r2SCAN gives CoCr2B2 (Cmmm) a formation energy of -0.30 eV/atom.